First-principles data

Crystal & Symmetry & Theory & Reflectance (450 nm) [%] & Reflectance (550 nm) [%] & Reflectance (633 nm) [%] & Reflectance (650 nm) [%] \\
\hline
Zr2Pd3Ag & P4mm & r²SCAN & 42 & 43 & 39 & 38 \\
CaCo4Ge6 & No. 121 & r²SCAN & 49 & 53 & 51 & 50 \\
SrRhPdGa2 & P4/nmm & r²SCAN & 54 & 58 & 63 & 64 \\
V4AlGeC2 & No. 187 & r²SCAN & 49 & 48 & 48 & 48 \\
Y4CuZn2Al & No. 166 & r²SCAN & 49 & 49 & 49 & 49 \\
FePd6Au & No. 123 & r²SCAN & 64 & 69 & 70 & 70 \\
Y6RuTe2 & P-62m & r2SCAN+rVV10 & 44 & 47 & 44 & 46 \\
Ca3Ag3Sb2As & No. 189 & r²SCAN & 48 & 46 & 40 & 40 \\
CoPd3 & No. 166 & r²SCAN & 63 & 68 & 69 & 69 \\
LaCo3Si2 & No. 191 & r²SCAN & 40 & 46 & 52 & 55 \\
CrNi3 & No. 139 & r²SCAN & 64 & 66 & 65 & 64 \\
Ba2RhPtN & P4/mmm & r2SCAN+rVV10 & 44 & 45 & 45 & 45 \\
La8Bi3AsTe4 & No. 166 & r2SCAN+rVV10 & 34 & 31 & 29 & 28 \\
Li2Ni12P7 & No. 174 & r²SCAN & 45 & 54 & 54 & 54 \\
VW2Cr & P4/mmm & r²SCAN & 58 & 58 & 57 & 57 \\
Sr4IrAu & No. 123 & r²SCAN & 52 & 58 & 63 & 64 \\
Sc2NiAl & No. 25 & r²SCAN & 52 & 47 & 45 & 45 \\
Cu2AuGeS4 & No. 121 & r²SCAN & 21 & 25 & 21 & 19 \\
Hf7Co2As2 & No. 44 & r²SCAN & 48 & 49 & 48 & 48 \\
Nb3B4 & No. 71 & r²SCAN & 49 & 50 & 51 & 52 \\
Hf4CN3 & No. 221 & r²SCAN & 41 & 82 & 87 & 88 \\
La2Au4GeBi & P-3m1 & r²SCAN & 51 & 47 & 56 & 57 \\
Mg6PtZn5 & P2/m & r²SCAN & 78 & 85 & 85 & 85 \\
Mg2PtCu & No. 47 & r²SCAN & 67 & 74 & 76 & 76 \\
BaIr3Ga2 & P6/mmm & r²SCAN & 51 & 61 & 66 & 66 \\
Y4Ga12Sn & No. 229 & r²SCAN & 66 & 71 & 71 & 71 \\
Zr6PtGa & Pm-3 & r²SCAN & 56 & 70 & 73 & 72 \\
Y3AgGa3Ge2 & No. 189 & r²SCAN & 57 & 54 & 52 & 51 \\
ZrNi4Ga2Al & No. 166 & r²SCAN & 43 & 54 & 52 & 52 \\
Zr5SnSi2 & No. 140 & r²SCAN & 44 & 47 & 48 & 48 \\
Mg7In2Ga & No. 156 & r²SCAN & 77 & 74 & 70 & 68 \\
Y6PtAu5 & No. 71 & r²SCAN & 30 & 36 & 49 & 55 \\